Relaxed structures from a DFT study of a Ge dangling bond (backed by three Ge) near the interface of SiO2 on Ge(001)

They can include metastable forms and reference structures, such as a clean host or a free molecule. Learned potentials proposed many of the starting structures, and made any amorphous part.

A reaction's end (Ge96H5O72Si30, net moment 1 μB), relaxed in r2SCAN:
203
Lattice="11.3532 0 0 0 11.3532 0 -0.0758 -0.4005 28.642" pbc="T T T"
O 11.338 5.703 0.379
O 5.651 11.213 0.384
Ge 9.823 10.111 0.645
Ge 6.934 6.866 0.817
Ge 3.702 3.745 0.898
Ge 10.276 4.375 0.889
Ge 6.687 1.125 1.077
Ge 2.041 1.876 1.062
Ge 4.511 10.047 1.065
Ge 1.145 6.788 1.164
Ge 8.437 5.461 2.167
Ge 11.181 8.586 2.157
Ge 0.073 2.727 2.273
Ge 5.662 8.342 2.33
Ge 8.446 11.281 2.28
Ge 5.463 2.76 2.371
Ge 2.748 5.45 2.406
Ge 2.856 11.313 2.36
Ge 9.828 7.023 3.583
Ge 1.345 9.849 3.645
Ge 9.914 1.332 3.658
Ge 7.042 4.107 3.676
Ge 4.198 6.937 3.713
Ge 7.109 9.78 3.726
Ge 4.228 1.279 3.877
Ge 1.339 4.107 3.859
Ge 8.477 2.716 5.103
Ge 5.648 5.541 5.12
Ge 11.238 5.614 5.099
Ge 2.754 8.396 5.078
Ge 8.49 8.363 5.139
Ge 11.307 11.25 5.104
Ge 2.783 2.697 5.239
Ge 5.677 11.182 5.178
Ge 9.854 4.174 6.533
Ge 1.344 6.99 6.535
Ge 7.042 6.966 6.548
Ge 4.182 9.785 6.538
Ge 9.905 9.808 6.537
Ge 1.34 1.283 6.59
Ge 7.082 1.287 6.557
Ge 4.231 4.14 6.576
Ge 11.282 2.748 7.947
Ge 5.607 8.372 7.947
Ge 5.644 2.704 7.977
Ge 2.78 5.563 7.953
Ge 8.446 5.558 7.98
Ge 11.305 8.403 7.984
Ge 2.773 11.211 7.97
Ge 8.484 11.216 7.965
Ge 4.203 1.276 9.382
Ge 9.886 1.317 9.357
Ge 1.368 4.135 9.384
Ge 7.048 4.132 9.404
Ge 4.201 6.969 9.38
Ge 9.871 6.974 9.403
Ge 1.36 9.821 9.413
Ge 7.024 9.797 9.36
Ge 5.615 -0.151 10.796
Ge 11.287 -0.072 10.795
Ge 2.782 2.691 10.802
Ge 8.471 2.694 10.792
Ge 5.612 5.546 10.802
Ge 11.306 5.549 10.81
Ge 2.802 8.4 10.79
Ge 8.429 8.404 10.804
Ge 7.051 1.26 12.193
Ge 4.215 4.101 12.211
Ge 9.9 4.085 12.214
Ge 1.388 6.998 12.191
Ge 7.006 6.982 12.235
Ge 4.196 9.803 12.249
Ge 9.825 9.889 12.185
Ge 1.358 1.297 12.263
Ge 11.301 8.504 13.504
Ge 5.655 2.655 13.606
Ge 2.805 5.541 13.587
Ge 8.452 5.514 13.562
Ge 2.751 -0.158 13.68
Ge 8.409 -0.112 13.706
Ge 11.295 2.694 13.715
Ge 5.577 8.383 13.703
Ge 9.923 6.998 14.807
Ge 4.188 1.281 15.041
Ge 7.082 4.073 15.004
Ge 1.341 4.227 15.063
Ge 4.137 6.957 15.109
Ge 1.343 9.768 15.121
Ge 9.848 1.278 15.167
Ge 6.976 9.796 15.15
Ge 0.374 6.19 16.204
Ge 3.047 3.019 16.297
Ge 5.487 5.311 16.338
Ge 8.698 8.465 16.272
Ge 8.795 3.072 16.436
Ge 2.232 7.858 16.36
Ge 5.531 -0.105 16.536
Ge 11.011 10.92 16.519
H 9.875 4.141 16.598
O 9.963 9.54 16.847
O 4.221 4.207 16.91
O 6.636 0.995 17.377
O 2.432 2.336 17.825
O 6.462 5.696 17.786
O 10.851 6.059 17.759
O 8.271 7.662 17.778
H 2.523 8.184 17.822
O 4.583 10.45 17.836
O 8.375 2.722 18.134
O 5.701 8.111 18.122
O 11.271 0.003 18.23
Si 6.93 7.097 18.457
Si 7.044 1.947 18.623
O 1.273 4.526 18.725
Si 5.155 9.396 18.934
O 5.876 2.987 18.988
Si 2.2 3.27 19.119
Si 0.141 5.588 19.163
O 8.929 10.58 19.351
Si 10.533 10.737 19.539
O 3.553 3.897 19.711
O 6.382 10.014 19.759
O 0.811 6.87 19.894
O 11.058 9.25 19.893
O 7.277 1.114 19.981
O 4.037 8.884 19.967
Si 5.076 3.738 20.149
O 10.389 4.893 20.099
O 7.246 7.034 20.065
Si 7.618 10.912 20.226
O 1.543 2.414 20.323
O 5.586 5.221 20.453
O 10.824 0.363 20.794
Si 0.49 8.185 20.78
O 9.533 2.627 21.216
Si 6.865 5.882 21.151
Si 9.561 4.242 21.315
O 8.057 4.804 21.267
O 1.851 8.88 21.324
Si 3.391 8.396 21.358
O 3.36 6.77 21.48
O 5.16 2.985 21.585
O 1.656 4.549 21.829
O 7.85 10.655 21.798
Si 10.424 1.453 21.907
Si 1.595 2.902 21.872
O 11.049 7.674 22.106
Si 2.652 5.686 22.466
O 0.351 2.174 22.578
O 4.188 9.074 22.595
O 2.886 2.417 22.697
O 10.289 4.614 22.719
O 6.458 6.376 22.652
Si 4.247 3.265 22.894
O 9.648 0.694 23.109
Si 8.162 0.078 23.182
O 3.849 4.823 23.154
O 7.151 1.318 23.416
O 1.753 6.565 23.489
O 4.85 0.137 23.569
Si 0.349 7.392 23.568
Si 4.34 9.999 23.916
O 8.303 5.346 24.146
Si 5.772 1.276 24.248
O 5.048 2.716 24.166
Si 9.89 5.145 24.186
Si 7.038 6.321 24.175
O 0.612 8.825 24.253
O 7.945 10.378 24.387
O 10.665 6.536 24.455
O 7.52 7.807 24.548
O 2.892 10.174 24.594
O 5.472 9.38 24.91
Si 7.074 9.24 25.134
Si 1.626 9.486 25.306
O 10.198 4.125 25.406
O 6.106 5.734 25.394
O 6.056 1.019 25.828
O 8.259 2.454 26.075
O 2.225 8.309 26.25
O 0.794 10.552 26.203
Si 9.185 3.686 26.593
H 9.64 7.934 26.631
H 3.511 4.124 26.75
O 7.482 9.273 26.71
Si 6.843 2.069 26.781
Si 6.524 4.995 26.801
O 5.966 3.461 26.857
O 8.15 4.917 26.942
O 2.785 4.244 27.374
H 2.654 5.203 27.478
Si 8.642 8.505 27.562
Si 2.447 8.345 27.845
Si 0.81 10.842 27.802
O 9.935 3.241 27.943
O 1.691 0.815 28.057
O 5.917 5.772 28.095
O 7.185 1.492 28.232
O 3.946 8.791 28.222
O 2.076 6.877 28.399
O 10.744 -0.329 28.549
O 1.449 9.48 28.477
O 8.06 7.395 28.562

A reaction's end (Ge96H5O72Si30, net moment 1 μB), relaxed in r2SCAN:
203
Lattice="11.3532 0 0 0 11.3532 0 -0.0758 -0.4005 28.642" pbc="T T T"
O 11.314 5.701 0.377
O 5.629 11.219 0.369
Ge 9.817 10.113 0.647
Ge 6.941 6.862 0.815
Ge 10.266 4.37 0.891
Ge 3.576 3.681 1.046
Ge 4.496 10.043 1.044
Ge 6.699 1.103 1.05
Ge 1.956 1.811 1.129
Ge 1.119 6.794 1.151
Ge 8.43 5.46 2.171
Ge 11.16 8.579 2.162
Ge 0.026 2.727 2.314
Ge 5.464 2.743 2.327
Ge 5.641 8.333 2.315
Ge 8.43 11.264 2.287
Ge 2.684 5.477 2.442
Ge 2.839 11.273 2.38
Ge 9.811 7.023 3.592
Ge 9.874 1.325 3.678
Ge 7.013 4.111 3.664
Ge 4.176 6.941 3.719
Ge 1.319 9.828 3.662
Ge 7.079 9.771 3.726
Ge 4.215 1.285 3.858
Ge 1.305 4.109 3.889
Ge 8.438 2.717 5.107
Ge 5.625 5.541 5.12
Ge 11.213 5.618 5.123
Ge 2.736 8.392 5.094
Ge 8.466 8.361 5.141
Ge 11.286 11.246 5.11
Ge 2.767 2.692 5.24
Ge 5.655 11.193 5.173
Ge 9.824 4.171 6.537
Ge 4.163 9.792 6.538
Ge 9.885 9.803 6.541
Ge 1.325 1.278 6.591
Ge 7.06 1.286 6.566
Ge 4.214 4.137 6.579
Ge 1.329 6.987 6.551
Ge 7.023 6.963 6.55
Ge 11.264 2.747 7.945
Ge 5.59 8.376 7.945
Ge 5.625 2.704 7.985
Ge 2.766 5.558 7.962
Ge 8.426 5.558 7.988
Ge 11.288 8.403 7.992
Ge 2.756 11.211 7.977
Ge 8.468 11.215 7.968
Ge 4.187 1.274 9.387
Ge 9.873 1.315 9.359
Ge 1.351 4.131 9.386
Ge 7.033 4.131 9.411
Ge 4.189 6.971 9.382
Ge 9.856 6.971 9.409
Ge 1.346 9.819 9.419
Ge 7.01 9.795 9.362
Ge 11.276 -0.072 10.799
Ge 2.767 2.691 10.806
Ge 8.46 2.694 10.796
Ge 5.6 5.548 10.806
Ge 11.294 5.547 10.813
Ge 2.791 8.398 10.794
Ge 8.417 8.403 10.808
Ge 5.603 11.201 10.799
Ge 7.041 1.258 12.195
Ge 4.204 4.101 12.212
Ge 9.891 4.083 12.218
Ge 1.379 6.993 12.195
Ge 6.997 6.981 12.239
Ge 9.816 9.888 12.186
Ge 1.348 1.296 12.268
Ge 4.187 9.801 12.251
Ge 11.293 8.501 13.503
Ge 5.645 2.654 13.607
Ge 2.798 5.538 13.593
Ge 8.444 5.513 13.564
Ge 2.746 -0.158 13.682
Ge 8.403 -0.111 13.707
Ge 11.288 2.694 13.72
Ge 5.57 8.383 13.706
Ge 9.918 6.995 14.808
Ge 4.182 1.279 15.046
Ge 7.076 4.07 15.003
Ge 1.337 4.222 15.071
Ge 4.134 6.956 15.113
Ge 1.338 9.764 15.116
Ge 6.973 9.796 15.149
Ge 9.843 1.278 15.17
Ge 0.372 6.188 16.206
Ge 3.045 3.016 16.308
Ge 5.487 5.31 16.34
Ge 8.697 8.467 16.27
Ge 8.79 3.072 16.438
Ge 2.228 7.858 16.361
Ge 5.534 -0.105 16.536
Ge 11.013 10.919 16.516
H 9.868 4.143 16.596
O 9.963 9.541 16.843
O 4.22 4.206 16.909
O 6.638 0.996 17.375
O 2.444 2.335 17.841
O 6.472 5.688 17.782
O 10.853 6.057 17.761
O 8.27 7.665 17.776
H 2.518 8.19 17.822
O 4.593 10.443 17.834
O 8.373 2.723 18.135
O 5.697 8.094 18.128
O 11.296 -0.003 18.222
Si 6.936 7.089 18.458
Si 7.043 1.945 18.624
O 1.277 4.522 18.726
Si 5.169 9.391 18.933
O 5.873 2.982 18.99
Si 2.213 3.276 19.132
Si 0.15 5.588 19.163
O 8.954 10.601 19.34
Si 10.558 10.741 19.536
O 3.564 3.921 19.708
O 6.415 10.002 19.734
O 0.822 6.871 19.888
O 11.067 9.249 19.891
O 7.279 1.109 19.981
O 4.057 8.901 19.978
O 10.4 4.893 20.1
O 7.267 7.023 20.062
Si 5.083 3.739 20.154
Si 7.638 10.91 20.216
O 1.571 2.424 20.346
O 5.608 5.216 20.458
O 10.859 0.366 20.788
Si 0.503 8.186 20.777
O 9.557 2.622 21.219
Si 6.888 5.875 21.153
Si 9.582 4.237 21.32
O 8.076 4.793 21.274
O 1.863 8.884 21.315
Si 3.403 8.401 21.362
O 3.38 6.776 21.475
O 5.159 2.979 21.585
O 1.677 4.558 21.849
O 7.872 10.64 21.785
Si 10.451 1.449 21.907
Si 1.616 2.911 21.896
O 11.066 7.674 22.104
Si 2.68 5.697 22.475
O 0.37 2.173 22.59
O 4.19 9.079 22.605
O 2.903 2.428 22.729
O 10.319 4.612 22.717
O 6.489 6.375 22.654
Si 4.267 3.274 22.909
O 9.671 0.678 23.099
O 3.887 4.838 23.147
Si 8.184 0.064 23.169
O 7.173 1.305 23.391
O 1.786 6.595 23.485
O 4.861 0.14 23.571
Si 0.375 7.408 23.566
Si 4.348 10.003 23.925
O 8.344 5.35 24.144
Si 5.799 1.274 24.233
O 5.092 2.721 24.164
Si 9.932 5.149 24.185
Si 7.071 6.315 24.175
O 0.619 8.851 24.239
O 7.964 10.37 24.378
O 10.701 6.542 24.455
O 7.538 7.803 24.558
O 2.906 10.18 24.615
O 5.488 9.382 24.908
Si 7.089 9.239 25.131
Si 1.623 9.503 25.309
H 1.96 3.984 25.383
O 10.245 4.127 25.404
O 6.146 5.713 25.388
O 6.107 1.005 25.808
O 8.322 2.438 26.057
O 0.792 10.582 26.198
O 2.186 8.316 26.256
Si 9.232 3.68 26.586
H 9.647 7.932 26.638
O 7.494 9.279 26.709
Si 6.916 2.033 26.761
Si 6.569 4.987 26.793
O 6.047 3.432 26.867
O 8.195 4.908 26.931
H 4.405 3.488 27.55
Si 8.646 8.506 27.564
Si 2.425 8.354 27.848
Si 0.791 10.858 27.799
O 9.958 3.223 27.945
O 3.556 3.689 27.978
O 1.655 0.837 28.089
O 5.96 5.747 28.092
O 7.242 1.44 28.209
O 3.929 8.819 28.193
O 10.718 -0.321 28.541
O 2.065 6.918 28.45
O 1.435 9.505 28.478
O 8.064 7.401 28.57

A reaction's end (Ge96H5O72Si30, net moment 1 μB), relaxed in r2SCAN:
203
Lattice="11.3532 0 0 0 11.3532 0 -0.0758 -0.4005 28.642" pbc="T T T"
O 11.331 5.707 0.373
O 5.644 11.23 0.379
Ge 9.826 10.118 0.645
Ge 6.94 6.86 0.808
Ge 3.678 3.727 0.888
Ge 10.278 4.378 0.886
Ge 4.516 10.046 1.048
Ge 6.691 1.129 1.076
Ge 2.029 1.862 1.103
Ge 1.14 6.794 1.157
Ge 8.436 5.46 2.165
Ge 11.172 8.581 2.157
Ge 0.061 2.729 2.285
Ge 5.662 8.338 2.316
Ge 8.444 11.28 2.281
Ge 5.444 2.761 2.353
Ge 2.736 5.459 2.398
Ge 2.854 11.288 2.361
Ge 9.821 7.024 3.583
Ge 1.333 9.84 3.648
Ge 9.905 1.331 3.664
Ge 7.029 4.106 3.665
Ge 4.194 6.94 3.704
Ge 7.104 9.775 3.722
Ge 4.223 1.273 3.869
Ge 1.34 4.108 3.859
Ge 8.463 2.718 5.099
Ge 5.642 5.543 5.113
Ge 11.234 5.616 5.097
Ge 2.75 8.394 5.077
Ge 8.482 8.361 5.139
Ge 11.303 11.25 5.105
Ge 2.781 2.693 5.234
Ge 5.672 11.18 5.172
Ge 9.847 4.173 6.528
Ge 1.341 6.988 6.535
Ge 7.036 6.964 6.546
Ge 4.178 9.784 6.536
Ge 9.9 9.806 6.536
Ge 1.337 1.282 6.588
Ge 7.076 1.286 6.555
Ge 4.228 4.139 6.571
Ge 11.277 2.748 7.943
Ge 5.602 8.371 7.945
Ge 5.639 2.703 7.975
Ge 2.776 5.56 7.951
Ge 8.441 5.557 7.978
Ge 11.301 8.402 7.983
Ge 2.77 11.21 7.969
Ge 8.479 11.216 7.963
Ge 4.199 1.275 9.38
Ge 9.882 1.315 9.355
Ge 1.363 4.133 9.381
Ge 7.045 4.13 9.402
Ge 4.198 6.967 9.379
Ge 9.868 6.972 9.402
Ge 1.357 9.819 9.412
Ge 7.02 9.796 9.357
Ge 11.285 -0.074 10.794
Ge 2.778 2.69 10.8
Ge 8.468 2.693 10.791
Ge 5.609 5.544 10.801
Ge 11.303 5.547 10.808
Ge 2.799 8.397 10.79
Ge 8.426 8.402 10.802
Ge 5.612 11.201 10.794
Ge 7.048 1.259 12.192
Ge 4.212 4.099 12.21
Ge 9.898 4.083 12.213
Ge 1.385 6.995 12.191
Ge 7.004 6.98 12.233
Ge 4.194 9.801 12.248
Ge 9.823 9.887 12.183
Ge 1.355 1.296 12.262
Ge 11.298 8.501 13.502
Ge 5.652 2.653 13.605
Ge 2.803 5.538 13.588
Ge 8.45 5.512 13.56
Ge 2.75 -0.159 13.678
Ge 8.407 -0.113 13.704
Ge 11.294 2.693 13.715
Ge 5.575 8.382 13.703
Ge 9.922 6.995 14.806
Ge 4.185 1.28 15.042
Ge 7.08 4.071 15.002
Ge 1.341 4.224 15.065
Ge 4.136 6.955 15.109
Ge 1.341 9.766 15.117
Ge 6.975 9.795 15.149
Ge 9.846 1.277 15.166
Ge 0.374 6.188 16.204
Ge 3.046 3.017 16.302
Ge 5.486 5.309 16.339
Ge 8.698 8.464 16.271
Ge 8.793 3.071 16.435
Ge 2.231 7.857 16.358
Ge 5.531 -0.106 16.536
Ge 11.011 10.919 16.516
H 9.873 4.139 16.597
O 9.963 9.538 16.846
O 4.222 4.204 16.913
O 6.632 0.995 17.379
O 2.436 2.336 17.834
O 6.463 5.691 17.786
O 10.854 6.057 17.761
O 8.271 7.66 17.777
H 2.52 8.185 17.821
O 4.584 10.446 17.835
O 8.372 2.723 18.133
O 5.7 8.105 18.122
O 11.276 0.003 18.225
Si 6.931 7.093 18.457
Si 7.043 1.946 18.625
O 1.279 4.527 18.729
Si 5.158 9.393 18.932
O 5.875 2.983 18.998
Si 2.206 3.272 19.127
Si 0.146 5.588 19.164
O 8.936 10.581 19.347
Si 10.54 10.739 19.536
O 3.557 3.9 19.72
O 6.39 10.011 19.75
O 0.813 6.871 19.895
O 11.065 9.253 19.891
O 7.282 1.111 19.981
O 4.044 8.885 19.971
O 10.395 4.891 20.1
O 7.25 7.031 20.064
Si 5.079 3.736 20.16
Si 7.625 10.909 20.221
O 1.549 2.419 20.334
O 5.593 5.217 20.46
O 10.831 0.366 20.789
Si 0.494 8.188 20.78
O 9.538 2.628 21.221
Si 6.872 5.882 21.154
Si 9.568 4.243 21.318
O 8.065 4.805 21.271
O 1.856 8.881 21.322
Si 3.395 8.394 21.359
O 3.367 6.768 21.481
O 5.16 2.983 21.597
O 1.661 4.552 21.842
O 7.855 10.649 21.793
Si 10.43 1.453 21.907
Si 1.599 2.906 21.882
O 11.051 7.681 22.106
Si 2.659 5.691 22.475
O 0.355 2.172 22.584
O 4.189 9.072 22.599
O 2.887 2.42 22.714
O 10.3 4.617 22.72
O 6.468 6.38 22.655
Si 4.248 3.268 22.906
O 9.654 0.687 23.105
Si 8.169 0.072 23.176
O 3.859 4.828 23.157
O 7.16 1.316 23.407
O 1.76 6.582 23.487
O 4.857 0.134 23.567
Si 0.355 7.404 23.569
Si 4.343 9.996 23.918
O 8.315 5.348 24.146
Si 5.783 1.27 24.24
O 5.051 2.708 24.176
Si 9.903 5.151 24.187
Si 7.046 6.319 24.178
O 0.61 8.842 24.249
O 7.946 10.376 24.382
O 10.673 6.545 24.455
O 7.524 7.805 24.558
O 2.897 10.181 24.6
O 5.475 9.379 24.911
Si 7.077 9.241 25.136
Si 1.623 9.498 25.307
O 10.212 4.129 25.405
O 6.115 5.723 25.39
O 6.072 1.009 25.822
O 8.289 2.438 26.067
O 0.802 10.587 26.193
O 2.201 8.323 26.256
H 3.974 3.105 26.647
Si 9.2 3.682 26.59
H 9.646 7.948 26.628
O 7.487 9.285 26.711
Si 6.878 2.049 26.773
O 5.986 3.435 26.841
Si 6.525 4.982 26.796
O 8.153 4.899 26.938
H 2.675 2.299 26.959
O 3.091 3.171 27.04
Si 8.645 8.511 27.561
Si 2.447 8.362 27.848
Si 0.807 10.864 27.795
O 9.949 3.236 27.939
O 1.676 0.857 28.054
O 5.926 5.745 28.099
O 7.209 1.478 28.227
O 3.952 8.823 28.192
O 2.079 6.926 28.447
O 10.74 -0.316 28.541
O 8.059 7.392 28.547
O 1.465 9.523 28.474

A reaction's end (Ge96H5O72Si30, net moment 1 μB), relaxed in r2SCAN:
203
Lattice="11.3532 0 0 0 11.3532 0 -0.0758 -0.4005 28.642" pbc="T T T"
O 8.13 7.961 0.113
Ge 1.672 2.488 0.429
O 11.27 5.691 0.429
O 5.604 11.191 0.356
Ge 9.874 10.136 0.646
Ge 6.894 6.922 0.826
Ge 6.658 1.092 1.035
Ge 3.629 3.803 1.031
Ge 10.188 4.388 0.952
Ge 4.417 10.069 1.035
Ge 1.111 6.765 1.179
Ge 8.356 5.49 2.199
Ge 11.156 8.563 2.173
Ge 0.04 2.7 2.277
Ge 5.413 2.716 2.325
Ge 5.572 8.358 2.338
Ge 2.716 11.277 2.347
Ge 8.415 11.259 2.253
Ge 2.678 5.489 2.498
Ge 9.874 1.299 3.648
Ge 9.783 7.024 3.597
Ge 6.969 4.093 3.662
Ge 1.313 9.788 3.687
Ge 7.056 9.776 3.708
Ge 4.117 1.272 3.815
Ge 4.156 6.952 3.763
Ge 1.28 4.086 3.881
Ge 8.432 2.707 5.083
Ge 5.603 5.524 5.135
Ge 11.185 5.601 5.115
Ge 2.716 8.371 5.144
Ge 8.438 8.365 5.142
Ge 5.613 11.195 5.138
Ge 11.27 11.22 5.107
Ge 2.734 2.685 5.247
Ge 7.033 1.281 6.539
Ge 9.801 4.163 6.532
Ge 7.003 6.957 6.55
Ge 4.148 9.797 6.541
Ge 9.857 9.799 6.544
Ge 1.296 1.265 6.59
Ge 4.185 4.126 6.585
Ge 1.296 6.959 6.566
Ge 11.24 2.738 7.942
Ge 5.573 8.373 7.944
Ge 5.61 2.697 7.977
Ge 2.741 5.542 7.973
Ge 8.407 5.553 7.986
Ge 11.261 8.394 7.993
Ge 2.736 11.209 7.979
Ge 8.437 11.212 7.959
Ge 4.172 1.271 9.384
Ge 9.846 1.309 9.354
Ge 1.329 4.115 9.391
Ge 7.013 4.127 9.406
Ge 4.169 6.966 9.377
Ge 9.836 6.965 9.41
Ge 1.326 9.812 9.415
Ge 6.992 9.79 9.361
Ge 11.258 -0.075 10.793
Ge 2.753 2.683 10.807
Ge 8.442 2.692 10.792
Ge 5.583 5.545 10.802
Ge 11.277 5.541 10.812
Ge 2.774 8.395 10.79
Ge 8.4 8.4 10.807
Ge 5.586 11.197 10.796
Ge 7.027 1.255 12.19
Ge 4.189 4.097 12.209
Ge 9.874 4.08 12.215
Ge 1.366 6.988 12.188
Ge 6.981 6.977 12.236
Ge 4.17 9.797 12.247
Ge 9.802 9.884 12.183
Ge 1.334 1.289 12.265
Ge 11.285 8.499 13.496
Ge 5.635 2.652 13.602
Ge 2.784 5.536 13.588
Ge 8.432 5.512 13.561
Ge 2.734 -0.161 13.68
Ge 8.39 -0.111 13.701
Ge 11.277 2.693 13.713
Ge 5.555 8.382 13.7
Ge 9.914 6.992 14.801
Ge 4.176 1.277 15.042
Ge 7.065 4.068 14.999
Ge 1.325 4.221 15.066
Ge 4.121 6.956 15.105
Ge 1.327 9.762 15.113
Ge 6.96 9.794 15.139
Ge 9.834 1.278 15.162
Ge 0.365 6.189 16.205
Ge 8.691 8.469 16.25
Ge 3.036 3.015 16.296
Ge 5.473 5.309 16.329
Ge 8.787 3.074 16.428
Ge 2.221 7.859 16.356
Ge 5.533 -0.102 16.534
Ge 11.002 10.92 16.509
H 9.862 4.149 16.58
O 9.943 9.551 16.84
O 4.209 4.205 16.903
O 6.655 0.986 17.368
O 8.272 7.647 17.746
O 2.441 2.336 17.833
O 6.452 5.691 17.773
O 10.862 6.066 17.769
H 2.513 8.19 17.817
O 4.597 10.456 17.842
O 8.383 2.723 18.128
O 5.708 8.112 18.112
O 11.287 0 18.215
Si 6.935 7.091 18.436
Si 7.057 1.938 18.617
O 1.304 4.539 18.717
Si 5.176 9.398 18.932
O 5.881 2.97 18.979
Si 2.223 3.28 19.122
Si 0.171 5.597 19.165
O 8.96 10.579 19.355
Si 10.564 10.738 19.535
O 3.577 3.907 19.709
O 6.416 10.006 19.746
O 0.841 6.877 19.898
O 11.095 9.255 19.888
O 7.298 1.107 19.976
O 7.275 7.026 20.037
O 4.065 8.894 19.973
Si 5.099 3.731 20.146
O 10.431 4.892 20.104
Si 7.645 10.907 20.224
O 1.567 2.43 20.33
O 5.627 5.208 20.445
O 10.865 0.366 20.785
Si 0.523 8.194 20.784
Si 6.907 5.879 21.129
O 9.568 2.625 21.211
Si 9.603 4.239 21.318
O 8.101 4.805 21.259
O 1.884 8.887 21.329
Si 3.424 8.401 21.363
O 3.397 6.775 21.473
O 5.181 2.977 21.58
O 1.688 4.558 21.838
O 7.874 10.646 21.797
Si 10.461 1.454 21.901
Si 1.625 2.912 21.88
O 11.08 7.693 22.112
Si 2.691 5.696 22.466
O 0.384 2.173 22.581
O 6.513 6.396 22.623
O 4.223 9.075 22.601
O 2.915 2.426 22.706
O 10.34 4.601 22.721
Si 4.278 3.271 22.895
O 9.68 0.693 23.097
O 3.894 4.832 23.14
Si 8.197 0.074 23.176
O 7.178 1.307 23.405
O 1.794 6.586 23.48
O 4.871 0.127 23.599
Si 0.389 7.408 23.572
Si 4.389 9.976 23.937
O 8.357 5.336 24.119
Si 7.105 6.33 24.137
Si 5.802 1.276 24.243
O 5.089 2.719 24.158
Si 9.946 5.144 24.185
O 0.646 8.837 24.268
O 8.002 10.385 24.393
O 10.709 6.54 24.452
O 7.61 7.808 24.516
O 2.958 10.113 24.655
O 5.545 9.356 24.899
Si 7.146 9.226 25.123
O 6.156 5.752 25.34
Si 1.676 9.435 25.348
O 10.26 4.137 25.421
O 6.102 1.042 25.824
O 8.318 2.476 26.063
O 2.218 8.207 26.258
O 0.888 10.514 26.275
Si 9.221 3.722 26.596
H 9.619 7.781 26.717
O 7.545 9.245 26.701
Si 6.91 2.08 26.766
Si 6.59 5.059 26.756
O 6.073 3.501 26.858
O 8.214 4.985 26.892
H 4.501 3.687 27.573
Si 8.677 8.497 27.603
H 0.999 2.914 27.931
Si 2.441 8.208 27.853
Si 0.913 10.727 27.889
O 9.864 3.262 27.993
O 6.011 5.889 28.016
O 3.765 4.094 28.061
O 7.201 1.478 28.217
O 3.917 8.756 28.211
O 1.972 0.532 28.262
O 2.094 6.771 28.456
O 1.392 9.291 28.505
O 10.852 -0.307 28.604
